PET-OMat-S (machine-learned potential) predicts that LiMgSb (P63mc) has a shear modulus (Hill average) of 16.40 GPa, a Young's modulus (Hill average) of 41.61 GPa, an elastic constant C11 of 65.54 GPa, an elastic constant C12 of 28.31 GPa, an elastic constant C13 of 13.68 GPa and an elastic constant C33 of 40.30 GPa.
PBEsol predicts that FrAsN₂ (Fd-3m, cubic) has a shear modulus (Hill average) of 71.53 GPa, a Young's modulus (Hill average) of 175.1 GPa, an elastic constant C11 of 158.8 GPa, an elastic constant C12 of 79.00 GPa, an elastic constant C44 of 105.7 GPa and a Poisson's ratio (Hill average) of 0.224.
MACE-MPA-0 (machine-learned potential) predicts that NaGaPbO₄ (I-4, tetragonal) has a shear modulus (Hill average) of 17.99 GPa, a Young's modulus (Hill average) of 47.50 GPa, an elastic constant C11 of 70.55 GPa, an elastic constant C12 of 33.11 GPa, an elastic constant C13 of 36.28 GPa and an elastic constant C33 of 49.55 GPa.
PBEsol gives Pb₃S₂Se (P-3m1, trigonal) a shear modulus (Hill average) of 31.93 GPa, a Young's modulus (Hill average) of 80.87 GPa, an elastic constant C11 of 98.42 GPa, an elastic constant C12 of 29.99 GPa and an elastic constant C13 of 45.01 GPa.
PBEsol gives FrCsAgTlCl6 (F-43m) a shear modulus (Hill average) of 11.49 GPa, a Young's modulus (Hill average) of 30.89 GPa, an elastic constant C11 of 49.26 GPa, an elastic constant C12 of 24.94 GPa, an elastic constant C44 of 11.06 GPa and a Poisson's ratio (Hill average) of 0.344.
PET-MAD-S 1.6 (machine-learned potential) gives La₂PdAl₆ (P-3m1, trigonal) a shear modulus (Hill average) of 36.87 GPa, a Young's modulus (Hill average) of 92.71 GPa, an elastic constant C11 of 100.6 GPa, an elastic constant C12 of 34.84 GPa, an elastic constant C13 of 45.64 GPa and an elastic constant C33 of 125.7 GPa.
PET-OMAD-S (machine-learned potential) predicts that Cs₂KRbAg₂Sb₂ (Pm, monoclinic) has a shear modulus (Hill average) of 8.62 GPa, a Young's modulus (Hill average) of 21.76 GPa, a highest zone-centre vibration of the computed cell of 189.2 cm⁻¹, an energy of mixing from CsRbAgSb and CsKAgSb in the Ama2 structure of 0.256 meV/atom, a Poisson's ratio (Hill average) of 0.262 and a longitudinal speed of sound in a polycrystal of 2.390 km/s.
PET-OMAD-S (machine-learned potential) predicts that Cd₃ZnS₃Te (R3m, rhombohedral) has a shear modulus (Hill average) of 18.53 GPa, a Young's modulus (Hill average) of 50.14 GPa, an elastic constant C11 of 84.14 GPa, an elastic constant C12 of 42.01 GPa, an elastic constant C13 of 41.26 GPa and an elastic constant C33 of 94.54 GPa.
PET-MAD-S 1.6 (machine-learned potential) predicts that MgTaAu₂ (Pmmm, orthorhombic) has a shear modulus (Hill average) of 53.34 GPa, a Young's modulus (Hill average) of 140.2 GPa, a Poisson's ratio (Hill average) of 0.315, a longitudinal speed of sound in a polycrystal of 3.695 km/s, a transverse speed of sound in a polycrystal of 1.921 km/s and an elastic Debye temperature of 247.9 K.
PBEsol gives Ba₂RhTaO₆ (Fm-3m, cubic) a shear modulus (Hill average) of 99.93 GPa, a Young's modulus (Hill average) of 253.6 GPa, an elastic constant C11 of 358.8 GPa, an elastic constant C12 of 95.09 GPa and an elastic constant C44 of 82.93 GPa.
PET-OMAD-S (machine-learned potential) predicts that Cs₂SiH₆ (Fm-3m, cubic) has a shear modulus (Hill average) of 8.03 GPa, a Young's modulus (Hill average) of 20.71 GPa, an elastic constant C11 of 26.39 GPa, an elastic constant C12 of 11.35 GPa, an elastic constant C44 of 8.39 GPa and a Poisson's ratio (Hill average) of 0.289.
r2SCAN gives InScO₃ (R3c, rhombohedral) a shear modulus (Hill average) of 75.82 GPa, a Young's modulus (Hill average) of 199.6 GPa, an elastic constant C11 of 306.3 GPa, an elastic constant C12 of 156.0 GPa and an elastic constant C13 of 121.3 GPa.
PET-OMAD-S (machine-learned potential) gives LiMgTeI (P3m1, trigonal) a shear modulus (Hill average) of 10.11 GPa, a Young's modulus (Hill average) of 26.61 GPa, an elastic constant C11 of 39.49 GPa, an elastic constant C12 of 17.93 GPa, an elastic constant C13 of 13.18 GPa and an elastic constant C33 of 48.79 GPa.
PBEsol predicts that LiBa₂AgBi₂ (P-6m2, hexagonal) has a shear modulus (Hill average) of 23.82 GPa, a Young's modulus (Hill average) of 58.16 GPa, an elastic constant C11 of 79.76 GPa, an elastic constant C12 of 23.45 GPa, an elastic constant C13 of 20.34 GPa and an elastic constant C33 of 41.20 GPa.
PET-OMat-S (machine-learned potential) predicts that Hf3TiRh4P4 (P-43m) has a shear modulus (Hill average) of 55.73 GPa, a Young's modulus (Hill average) of 149.9 GPa, an elastic constant C11 of 210.1 GPa, an elastic constant C12 of 136.9 GPa, an elastic constant C44 of 73.91 GPa and a Poisson's ratio (Hill average) of 0.345.
PET-OMAD-S (machine-learned potential) gives CuInGa₄Se₈ (P-42m, tetragonal) a shear modulus (Hill average) of 22.64 GPa, a Young's modulus (Hill average) of 57.17 GPa, an elastic constant C11 of 61.33 GPa, an elastic constant C12 of 38.81 GPa, an elastic constant C13 of 27.05 GPa and an elastic constant C33 of 55.38 GPa.
MACE-MPA-0 (machine-learned potential) gives Ta₂W₇ (P-3m1, trigonal) a shear modulus (Hill average) of 134.1 GPa, a Young's modulus (Hill average) of 357.1 GPa, an elastic constant C11 of 523.0 GPa, an elastic constant C12 of 258.5 GPa, an elastic constant C13 of 275.1 GPa and an elastic constant C33 of 513.5 GPa.
PET-OMAD-S (machine-learned potential) predicts that Ti3Ge (Pm-3n) has a shear modulus (Hill average) of 52.53 GPa, a Young's modulus (Hill average) of 137.1 GPa, an elastic constant C11 of 205.7 GPa, an elastic constant C12 of 73.00 GPa, an elastic constant C44 of 44.90 GPa and a Poisson's ratio (Hill average) of 0.305.
MACE-MPA-0 (machine-learned potential) predicts that InGaS₂Se (Cm, monoclinic) has a shear modulus (Hill average) of 13.73 GPa, a Young's modulus (Hill average) of 35.05 GPa, a Poisson's ratio (Hill average) of 0.276, a longitudinal speed of sound in a polycrystal of 3.292 km/s, a transverse speed of sound in a polycrystal of 1.830 km/s and an elastic Debye temperature of 203.4 K.
PBEsol gives BiSeO (I4/mmm) a shear modulus (Hill average) of 19.51 GPa, a Young's modulus (Hill average) of 54.01 GPa, an elastic constant C11 of 132.1 GPa, an elastic constant C12 of 78.95 GPa and an elastic constant C13 of 43.66 GPa.
PBEsol gives MgHg₃Se₄ (P-43m, cubic) a shear modulus (Hill average) of 13.99 GPa, a Young's modulus (Hill average) of 38.38 GPa, an elastic constant C11 of 60.10 GPa, an elastic constant C12 of 44.81 GPa, an elastic constant C44 of 20.95 GPa and a Poisson's ratio (Hill average) of 0.372.
PBEsol predicts that CuHg₂GaTe₂S₂ (P1, triclinic) has a shear modulus (Hill average) of 21.08 GPa, a Young's modulus (Hill average) of 56.37 GPa, a highest zone-centre vibration of the computed cell of 321.6 cm⁻¹, an energy of mixing from CuHg2GaTe4 and CuHg2GaS4 in the I-4 structure of 20.01 meV/atom, a Poisson's ratio (Hill average) of 0.337 and a longitudinal speed of sound in a polycrystal of 3.516 km/s.
PBEsol gives NaCuHgSiSSe₃ (P1, triclinic) a shear modulus (Hill average) of 14.51 GPa, a Young's modulus (Hill average) of 39.34 GPa, a Poisson's ratio (Hill average) of 0.355, a longitudinal speed of sound in a polycrystal of 3.546 km/s and a transverse speed of sound in a polycrystal of 1.679 km/s.
MACE-MPA-0 (machine-learned potential) gives YLuNb2O8 (C2) a shear modulus (Hill average) of 61.17 GPa, a Young's modulus (Hill average) of 160.6 GPa, a highest zone-centre vibration of the computed cell of 779.7 cm⁻¹, an energy of mixing from YNbO4 and LuNbO4 in the C2/c structure of 3.121 meV/atom, a Poisson's ratio (Hill average) of 0.313 and a longitudinal speed of sound in a polycrystal of 5.924 km/s.